MgNiSiO4 (Pnma)
functional: r2SCAN+U
first moment of the normalized magnesium partial phonon density of states: 338 1/cm
first moment of the normalized nickel partial phonon density of states: 213 1/cm
first moment of the normalized silicon partial phonon density of states: 587 1/cm
first moment of the normalized oxygen partial phonon density of states: 508 1/cm